Compound	Space group	Case	Method	Remark	Result	expt.
stannite Cu2HgSnSe4	-	-	hybrid DFT (HSE06)	-	calculated maximum gap around the Fermi energy 0.359 eV; calculated electronic gap between occupied and empty levels 0.359 eV	band gap 0.17 eV (tetragonal)
monoclinic LuPdAu3	Cm	-	hybrid DFT (HSE06)	doubtful: it includes the strain energy of another functional's geometry	E_f -0.69 eV per atom	-
tetragonal TaCoNi2	I-4m2	(100) surface plane, 3.6 Å thin film	hybrid DFT (HSE06)	doubtful: it includes the strain energy of another functional's geometry	surface energy 2.93 J/m2	-
InSnSb	P3m1	Ga substituting for Sn, 11.1% Ga	hybrid DFT (HSE06)	-	near-Fermi-level density of states (DOS, window half-width ≈ 0.4 eV) 0.354 states/eV per atom	-
tetragonal W2CoPt	I4/mmm	-	DFT (PBEsol)	-	E_f -0.11 eV per atom	-
monoclinic Ge2Sb2Se5	Cm	-	DFT (r2SCAN)	-	E_f -0.19 eV per atom	-
rhombohedral In2Al3P3Sb2	R3m	magnesium on the indium site (next to 1 P and 3 Sb), 1 in every 8 substituted	hybrid DFT (HSE06)	doubtful: it includes the strain energy of another functional's geometry	energy of substitution -0.58 eV	-
hexagonal Pt2SnBi	P-6m2	(11-20) surface plane, 10.6 Å thin film	optB86b-vdW	doubtful	near-Fermi-level density of states (DOS, window half-width ≈ 0.2 eV) 0.458 states/eV per atom	-
triclinic SiO2	P1	neutral oxygen vacancy (site 7 of 8), Si-rich environment, 24 atoms per supercell	TM	doubtful: it includes the strain energy of another functional's geometry	energy of formation 1.44 eV	-
tetragonal FrCuF3	I4/mcm	gallium on the copper site, 1 in every 6 substituted	DFT (PBEsol)	-	calculated maximum gap around the Fermi energy 2.587 eV; calculated electronic gap between occupied and empty levels 0.212 eV	-
GeSi3C3Sn	P1	-	optB86b-vdW	-	near-Fermi-level density of states (DOS, window half-width ≈ 0.4 eV) 0.135 states/eV per atom	-
orthorhombic ordered Sn0.2Ge0.8	Imma	-	DFT (r2SCAN)	-	a 4.139 angstrom; b-axis lattice constant 4.139 angstrom; lattice parameter c 29.40 angstrom	-
Co4Pt3Mn2	C2/m	-	DFT (r2SCAN)	doubtful: it relaxed to a cell whose proportions differ from the given one's by over 8%	net spin moment 1.82 μB/atom	-
delta-HfN	-	gallium on the hafnium site, 1 in every 16 substituted	hybrid DFT (HSE06)	-	near-Fermi-level density of states (DOS, window half-width ≈ 0.4 eV) 0.246 states/eV per atom	-
tetragonal Cd2SnGeAs4	I-4	neutral cadmium vacancy (site 1 of 2), 32-atom supercell	DFT (r2SCAN)	-	calculated maximum gap around the Fermi energy 0.233 eV; calculated electronic gap between occupied and empty levels 0.000 eV	-
Cd2Zn4S2TeSe3	Cm	-	hybrid DFT (HSE06)	-	E_f -0.78 eV per atom	-
orthorhombic Hf2GeSiO8	Cmmm	-	hybrid DFT (HSE06)	-	calculated maximum gap around the Fermi energy 3.301 eV; calculated electronic gap between occupied and empty levels 3.301 eV	-
A15 V3Pt	Pm-3n	Cu substituting for Pt, 1 in 8	AM05	-	near-Fermi-level density of states (DOS, window half-width ≈ 0.4 eV) 1.246 states/eV per atom	-
monoclinic MnPS3	C2/m	tin on the manganese site, 1 in every 6 substituted	DFT (r2SCAN)	-	net spin magnetization integrated over the cell 5 Bohr magnetons; largest local magnetic moment (spin contribution) 4.405 Bohr magnetons	-
tetragonal CaZn2GaSi	I-4m2	lead on the gallium site, 1 in every 5 substituted	MACE-MPA-0 (machine-learned potential)	-	energy of substitution 1.00 eV	-
monoclinic TiSn2TaS8	P2/m	nanosheet, 1-layer	rVV10	doubtful: the cells may differ in a second way, such as a distortion that only some of them made, so their differences needn't come from the stated change	work function Φ 5.90 eV	-
MgCu2SiS3Se	Cm	Cl substituting for S (site 1 of 2), 1 in 15	BEEF-vdW	doubtful: it includes the strain energy of another functional's geometry	energy of substitution 1.08 eV	-
PbSnPo2	R-3m	(11-20) surface, 9.2 Å film	DFT (r2SCAN)	-	conduction band minimum below the vacuum level 3.93 eV	-
SrMn2F6	P-31m	(10-11) surface, 10.5 Å film	DFT (PBEsol)	-	IP 4.48 eV	-